DFT-LDA gives Ge9SnSi2 (Cm, monoclinic) (remark: doubtful: it includes the strain energy of another functional's geometry) a mixing energy relative to Ge3Si and Ge3Sn in the Cm structure of 8.429 meV per atom.